Simulation summary

h-BN (P63/mmc), Sc on B's site | DD-RSH-CAM | distance between Sc and its nearest neighbor N in the +1 charge state: 1.93 Å | off-center displacement of Sc (charge state +1): 1.18 Å | distance between Sc and its nearest neighbor N in the 0 charge state: 1.93 Å | off-center displacement of Sc (charge state 0): 1.01 Å | distance between Sc and its nearest neighbor N in the -1 charge state: 1.96 Å | off-center displacement of Sc (charge state -1): 1.04 Å